Simulation summary

r²SCAN run on hexagonal ZrCu2Zn (space group No. 194) finished: Cu quadrupolar coupling magnitude = 3.22 MHz, highest-frequency Cu NQR line = 1.61 MHz, electric field gradient V_zz at Zn = 7.87 ×10²¹ V/m², Zn-site field-gradient asymmetry parameter = 0.00, Zn quadrupolar coupling magnitude = 23.2 MHz, highest-frequency Zn NQR line = 6.97 MHz
r²SCAN run on GdPd2Ge (space group Pnma) finished: Pd quadrupolar coupling magnitude = 95.9 MHz, highest-frequency Pd NQR line = 27.1 MHz, electric field gradient V_zz at Ge = 4.93 ×10²¹ V/m², Ge-site field-gradient asymmetry parameter = 0.84, Ge quadrupolar coupling magnitude = 23.3 MHz, highest-frequency Ge NQR line = 3.66 MHz
r²SCAN run on tetragonal SrAg2BS4 (space group No. 121) finished: S quadrupolar coupling magnitude = 19.0 MHz, highest-frequency S NQR line = 9.57 MHz
r²SCAN+rVV10 run on orthorhombic Cs2CuNbS4 (space group No. 70) finished: Cu quadrupolar coupling magnitude = 7.70 MHz, highest-frequency Cu NQR line = 3.87 MHz, electric field gradient V_zz at Nb = -5.65 ×10²¹ V/m², Nb-site field-gradient asymmetry parameter = 0.38, Nb quadrupolar coupling magnitude = 43.8 MHz, highest-frequency Nb NQR line = 7.20 MHz